Calculated properties

Crystal	Functional	Remark	Result
junction between LaₓBi₁₋ₓScO₃ (x = 0.5) and AgNbₓSb₁₋ₓO₃ (x = 0.75), (001) orientation, at the in-plane lattice constant of AgNb₀.₇₅Sb₀.₂₅O₃	a dielectric-dependent hybrid+SOC	this method failed a lab check: barrier for electrons	electron barrier from the first layer into the second -1.641 eV
crystalline HfTiN2 on amorphous Al2O3 with 4.5 O/nm² between them	r2SCAN with HSE06 band edges	a learned potential made the glass; doubtful	hole barrier 3.743 eV